DFT results

crystal, system, method, remark, energy of the transition state relative to the neutral site alone and H2S in the gas [eV]
an O vacancy near the interface of amorphous SiO2 on amorphous InGaZnO4 (model 2), "5.4 Å into the amorphous SiO2 from interface 1, total charge 0, reaction: Si-Si + H2S → Si-SH + H-Si", r2SCAN+rVV10, "one path at one site in one model; an end point may not be fully relaxed; more than one step, with one saddle converged; not checked against measurements", 1.82